{"formula": "GaF3(01-12) at its fivefold site", "case": "reaction Ga* + 3 F* + 3 C2H6(g) → Ga vacancy + Ga(C2H5)3(g) + 3 HF(g) at a top Ga atom (originally bonded to 5 F), A = 2.01 nm² per surface cell", "xc": "ωB97M-V//r2SCAN+rVV10", "remark": "r2SCAN+rVV10 missed its lab check on which materials etch", "total reaction energy per atom removed [eV]": 7.55}
{"formula": "fluorine-terminated m-ZrO2(-111) with a F surface density of 18.0 nm⁻²", "case": "reaction Zr* + 4 F* + 4 Hacac(g) → Zr vacancy + Zr(acac)4(g) + 4 HF(g) at a top Zr atom (originally bonded to 6 F; already out on the surface, 6.4 Å from its lattice site), with surface reconstruction, 1.33 nm² surface cell", "xc": "HSE06-D3(BJ)//r2SCAN+rVV10", "remark": "r2SCAN+rVV10 missed its lab check on which materials etch; the surface has many rebuilt forms, and lower ones may exist; the surface is metastable, as it has a lower form", "total reaction energy per atom removed [eV]": 2.63}
{"formula": "HfF4(-111) facet", "case": "reaction Hf* + 4 F* + 3 Hhfac(g) → Hf vacancy + HfF(hfac)3(g) + 3 HF(g) at a top Hf atom (originally bonded to 6 F), A = 1.78 nm² per surface cell", "xc": "RPBE//r2SCAN+rVV10", "remark": "r2SCAN+rVV10 missed its lab check on which materials etch", "total reaction energy per atom removed [eV]": 1.98}
{"formula": "HfF4(100) with one added HfF4 unit", "case": "reaction Hf* + 4 F* + Si(CH3)3(OCH3)(g) → HfF3(OCH3)(g) + SiF(CH3)3(g) at the added Hf atom (originally bonded to 6 F), 1.52 nm² cell", "xc": "HSE06-D3(BJ)//r2SCAN+rVV10", "remark": "r2SCAN+rVV10 missed its lab check on which materials etch", "total reaction energy per atom removed [eV]": 1.50}
{"formula": "SnF4(001) facet", "case": "reaction Sn* + 4 F* + 3 SiBr4(g) → Sn vacancy + SnFBr3(g) + 3 SiFBr3(g) at a top Sn atom (originally bonded to 6 F), A = 1.65 nm² per surface cell", "xc": "ωB97M-V//r2SCAN+rVV10", "remark": "r2SCAN+rVV10 missed its lab check on which materials etch", "total reaction energy per atom removed [eV]": 0.96}
{"formula": "fluorinated (111) surface of cubic bixbyite Y2O3, 3.1 F atoms/nm²", "case": "reaction Y* + 3 F* + 3 SiI4(g) → Y vacancy + YI3(g) + 3 SiFI3(g) at a top Y atom (originally bonded to 3 O and 3 F), A = 1.94 nm² per surface cell", "xc": "rev-vdW-DF2//r2SCAN+rVV10", "remark": "r2SCAN+rVV10 missed its lab check on which materials etch", "total reaction energy per atom removed [eV]": 6.90}
{"formula": "fluorinated rutile SnO2(110), with 9.3 F per nm²", "case": "reaction Sn* + 4 F* + 4 C2H6(g) → Sn vacancy + Sn(C2H5)4(g) + 4 HF(g) at a top Sn atom (originally bonded to 5 O and 1 F), 1.29 nm² cell", "xc": "RPBE//r2SCAN+rVV10", "remark": "r2SCAN+rVV10 missed its lab check on which materials etch; sensitive to the slab's thickness", "total reaction energy per atom removed [eV]": 6.23}
{"formula": "pristine (0001) facet of h-La2O3", "case": "reaction La* + 3 CH3COOH(g) → La vacancy holding 3 H + La(CH3COO)3(g) at a top La atom (originally bonded to 6 O), A = 1.20 nm² per surface cell", "xc": "r2SCAN+rVV10", "remark": "this method missed its lab check on which materials etch", "total reaction energy per atom removed [eV]": -1.44}
{"formula": "bulk ScF3 crystal", "sg": "Pm-3m", "case": "etch reaction ScF3(s) + 2 CH3COOH(g) → ScF(CH3COO)2(g) + 2 HF(g)", "xc": "RPBE//r2SCAN+rVV10", "remark": "only r2SCAN+rVV10 has a lab check's verdict", "total reaction energy per atom removed [eV]": 2.25}
{"formula": "bulk MnCl2", "sg": "R-3m", "case": "etch reaction MnCl2(s) + 2 H2(g) → MnH2(g) + 2 HCl(g)", "xc": "rev-vdW-DF2//r2SCAN+rVV10", "remark": "only r2SCAN+rVV10 has a lab check's verdict", "total reaction energy per atom removed [eV]": 5.57}
{"formula": "amorphous ZrF4", "case": "reaction Zr* + 4 F* + 2 NH3(g) → Zr vacancy + ZrF4(NH3)2(g) at a top Zr atom (originally bonded to 6 F), 1.39 nm² cell", "xc": "ωB97M-V//r2SCAN+rVV10", "remark": "not checked against measurements; one site of one small amorphous model", "total reaction energy per atom removed [eV]": 1.07}
{"formula": "bulk YF3 crystal", "sg": "Pnma", "case": "etch reaction YF3(s) + HBr(g) → YF2Br(g) + HF(g)", "xc": "r2SCAN+rVV10", "total reaction energy per atom removed [eV]": 4.75}